First-principles data

Formula & Case & Theory & Remark & E(0/-1) − E$_{v}$, 1L-WSe$_{2}$ [eV] & E(-1/-2) − E$_{v}$, 1L-WSe$_{2}$ [eV] \\
\hline
Se vacancy with added H near the interface of amorphous HfO2 on monolayer WSe2 & 1.6 Å into the monolayer WSe2 from interface 1 & HSE06+D3(BJ) & one site in one model; this method missed its lab check & 1.09 & 1.73 \\